Simulation summary

| crystal | symmetry | case | theory | remark | result |
|---|---|---|---|---|---|
| the gas-phase reaction Hf(MeCp)I3 → Hf(MeCp)I2 + I | - | - | r2SCAN-D4//PBE0-D3(BJ) | not checked against measurements | bond dissociation enthalpy at 298 K 331.0 kJ/mol |
| amorphous In-Ga-Zn oxide (In:Ga:Zn = 4:1:1) | - | H atom (neighbours Zn at 1.73 Å (which has 4 O); nearest O at 2.21 and 2.54 Å) at interstitial H (charge 0; as H on metal; nearest metals Zn at 1.7 Å, In at 2.7 Å, In at 2.7 Å, In at 2.8 Å and In at 3.0 Å) | HSE06 on r2SCAN geometries | a learned potential made the glass; this form is never the stable one in HSE06 | isotropic ¹H hyperfine coupling 891 MHz; principal ¹H hyperfine value (smallest in size) 890 MHz; principal ¹H hyperfine value (middle in size) 891 MHz; principal ¹H hyperfine value (largest in size) 892 MHz |
| the reaction CH3CH* → CH2CH* + H* on Si-terminated TiSi(210) (axes b < c < a) | - | - | RPBE//rev-vdW-DF2 | - | activation barrier from the adsorbed reactant 0.67 eV |
| Lu-doped anatase TiO2 with 2 Lu substituting for Ti and 1 oxygen vacancy per 16 formula units | - | lowest arrangement found, stress-free, space group Pm, the ideal anatase cell's axes a ≤ b | LDA | not checked against measurements; functionals disagree on whether it's polar; the cell is polar, so this may be a frozen ferroelectric's response; includes local shifts around the defects | ionic polarization from formal charges 1.2 μC/cm² |
| beta-Ga2O3 | C2/m | interstitial N, charge +2, spin 1/2, about C1 symmetry, nucleus: Ga with 4 O at 1.83 to 1.89 Å, 2.86 Å from the atom with the most spin | HSE06 | the isotropic part lacks core polarization | principal ⁶⁹Ga hyperfine value (smallest in size) -6.47 MHz; principal ⁶⁹Ga hyperfine value (middle in size) -9.15 MHz; principal ⁶⁹Ga hyperfine value (largest in size) -9.61 MHz |
| gas-phase reaction GeH2(CO) → GeH2 + CO | - | - | a collision-limit estimate on ωB97M(2)//PBE0-D3(BJ) | not checked against measurements | log10 of an upper bound on the high-pressure rate constant in s⁻¹ (200 °C) 9.2; log10 of an upper bound on the high-pressure rate constant in s⁻¹ (300 °C) 10.5; log10 of an upper bound on the high-pressure rate constant in s⁻¹ (400 °C) 11.3 |
| gas-phase reaction SeH(NEtMe) → SeH2 + MeN=CHMe | - | - | PBE0-D3(BJ) | not checked against measurements | reaction enthalpy at 298 K 9.5 kJ/mol; reaction entropy at 298 K and 1 bar 159 J/(mol K) |
| the reaction Ti(N(CH3)2)3(Cp)* → Ti(CH3NCH2)(N(CH3)2)2(Cp)* + H* on Al-terminated Al3Ti(110) | - | - | optB88-vdW//rev-vdW-DF2 | this method puts whole depositions too far uphill | reaction energy (each species adsorbed separately) 0.36 eV |
| layered hexagonal AlN (layers constrained to be planar) co-doped with 8.33% Be on the cation sublattice and 8.33% O on the anion sublattice | - | stress-free, one quasi-random Al44Be4N44O4 cell | r2SCAN | not checked against measurements | energy relative to the wurtzite phase 229.8 meV per formula unit |
| RhH(PF3)2* → Rh(PF3)2* + H* on Al/Rh-terminated RhAl(110) | - | - | r2SCAN+rVV10//rev-vdW-DF2 | this method puts whole depositions too far uphill | reaction energy (each species adsorbed separately) -0.26 eV |
| an O vacancy with added S near the interface of amorphous Al2O3 on amorphous InGa3Zn2O8 | - | 0.7 Å into the amorphous Al2O3 from interface 1 | HISS | one site in one model; a lower structure may be missing; includes a wider rearrangement of the stack; an unsure charge correction; not checked against measurements | binding energy (positive if bound) relative to a free S atom (Fermi level at the VBM of amorphous InGa3Zn2O8) 6.04 eV |
| ZrO2 (polar orthorhombic, No. 29) doped with Sc and V on 9.38% and 9.38% of the cation sites respectively | - | stress-free, one quasi-random Zr26Sc3V3O64 cell | r2SCAN | not checked against measurements | lattice constant a 5.313 Å; lattice constant b 5.036 Å; lattice constant c 5.084 Å |
| wurtzite AlN | P63mc | interstitial Ru | DD-RSH-CAM | a lower state may be missing; this method missed its lab check on levels | zero phonon line (hole capture at charge +1) 3.89 eV; relaxation energy (hole capture at charge +1) 1.49 eV; mean phonon energy (hole capture at charge +1) 61 meV; classical barrier to nonradiative capture (hole capture at charge +1) 0.97 eV; emission peak if radiative (hole capture at charge +1) 2.40 eV; emission width at 300 K (hole capture at charge +1) 0.78 eV |
| amorphous oxide of In and Zn in the atomic ratio 1:2 | - | O atom (bonded to 4 Zn; 3.07 Å from the defect) at interstitial H (charge -1; as a hydroxyl; nearest metals In at 2.6 Å, Zn at 2.7 Å, In at 2.8 Å, Zn at 2.8 Å and Zn at 2.9 Å) | LAK on r2SCAN geometries | such values missed their lab check; a learned potential made the glass; metals trap two of the electrons, and in HSE06 such forms are almost never as stable as charge +1; includes a lasting rearrangement of the glass | quadrupole coupling C_Q of ¹⁷O 2.19 MHz |
| gaseous NbI3 | - | name: niobium triiodide | ωB97M-V//ωB97X-D3(BJ) | - | Nb 4d share of the orbital emptied by vertical ionization 70 %; I 5p share of the orbital emptied by vertical ionization 27 %; root-mean-square radius of the orbital emptied by vertical ionization 1.8 Å |
| clean platinum (111) surface | - | reaction MoCl5 → MoCl4* + Cl* at a full inhibitor layer of ethanol (bound by EtOH → C2H5O* + ½ H2; 4.2 per nm²), less one molecule per cell,, 1.67 nm² cell, gas at 10 Pa | transition-state theory on r2SCAN+rVV10 | not checked against measurements; from a constrained structure, not a true saddle; the inhibitors move aside, over an unknown barrier; the product can fall back, so it assumes a further step that takes 1 s; with estimated vibrations | log10 of the net rate per site in s⁻¹, ignoring competing reactions (250 °C) -0.7; log10 of the net rate per site in s⁻¹, ignoring competing reactions (400 °C) -1.2; log10 of the net rate per site in s⁻¹, ignoring competing reactions (550 °C) -3.4 |